compound, space group, case, theory, field gradient Vzz at Cu [10²¹ V/m²], asymmetry η of the gradient at Cu, quadrupole coupling of ⁶³Cu [MHz], quadrupole resonance frequency of ⁶³Cu [MHz]
Al3Zn5Cu2Ni8Ta2, R3m, element: Cu, DFT (r2SCAN), 1.36, 0.00, 7.23, 3.61